[r2SCAN] RbScF2Cl2 in P4/mmm, no. 123: bulk modulus K = 46 GPa
[PBEsol] HfTiSe4 in Imma, no. 74: bulk modulus K = 43 GPa
[HSE06] HfZn3Ga3 in R-3m, no. 166: bulk modulus K = 81 GPa
[PBEsol] Mg5Pt6Al in Immm, no. 71: bulk modulus K = 148 GPa
[r2SCAN] LaYCu4Si4 in Cmmm, no. 65: bulk modulus K = 119 GPa
[r2SCAN] MgCd3HgSeTe4 in Cm: bulk modulus K = 41 GPa
[r2SCAN] fergusonite YNbO4: bulk modulus K = 152 GPa
[PBEsol] NaAg3ZrSeS3 in R3m, no. 160: bulk modulus K = 38 GPa
[MACE-MPA-0 (machine-learned potential)] Zr2ScRhCu2Al3 in Amm2, no. 38: bulk modulus K = 102 GPa
[MACE-MPA-0 (machine-learned potential)] TiPd4Al3 in R-3m: bulk modulus K = 137 GPa
[PET-OMAD-S (machine-learned potential)] Sc4PdIn3 in P4/mmm: bulk modulus K = 76 GPa
[MACE-MPA-0 (machine-learned potential)] LiCdInSe3 in P1: bulk modulus K = 32 GPa
[r2SCAN] InGaS2 in C2/c, no. 15: bulk modulus K = 22 GPa
[r2SCAN] Al4TeS3Se2 in Cm, no. 8: bulk modulus K = 31 GPa
[MACE-MPA-0 (machine-learned potential)] ZnGeSbAs in I212121, no. 24: bulk modulus K = 52 GPa
[PBEsol] FePdNi3 in P-1, no. 2: bulk modulus K = 215 GPa
[r2SCAN] CrPd2Ag in P4/mmm, no. 123: bulk modulus K = 141 GPa
[PET-OMat-S+D3(BJ) (machine-learned potential)] SrCaGe in F-43m, no. 216: bulk modulus K = 32 GPa
[PET-MAD-S 1.6 (machine-learned potential)] IrRhSn in Pnma, no. 62: bulk modulus K = 191 GPa
[r2SCAN] TiSi3O8 in Immm, no. 71: bulk modulus K = 286 GPa
[PBEsol] RhCu5Al6 in Cmmm, no. 65: bulk modulus K = 146 GPa
[PBEsol] SrMgIn3 in F222, no. 22: bulk modulus K = 42 GPa
[PBEsol] Ba5AgZn4 in P4/mmm, no. 123: bulk modulus K = 25 GPa
[MACE-MPA-0 (machine-learned potential)] HfAg8 in I4/mmm, no. 139: bulk modulus K = 90 GPa